When F on C's site next to a vacancy of Si in 4H-SiC in P63mc (4H polytype, charge -2, spin 1/2, on the hexagonal site of Si and the quasi-cubic site of C, about C1 symmetry, nucleus: Si with 4 C at 1.83 to 1.91 Å, 1.83 Å from the atom with the most spin) is calculated with PBEsol on HSE06 geometries (remark: the isotropic part lacks core polarization), the isotropic hyperfine interaction with the ²⁹Si nucleus is 20.9 MHz and the A_dip(²⁹Si) (A∥ = A_iso + 2A_dip) is 0.34 MHz.
When the point defect Zr_i in silicon (charge +2, spin 1, about C3v symmetry, nucleus: Si with 4 Si at 2.32 to 2.46 Å and 1 Zr at 2.57 Å, 2.57 Å from the atom with the most spin) is calculated with r²SCAN on HSE06 geometries (remark: the isotropic part lacks core polarization), the isotropic hyperfine interaction with the ²⁹Si nucleus is 6.19 MHz and the A_dip(²⁹Si) (A∥ = A_iso + 2A_dip) is 0.93 MHz.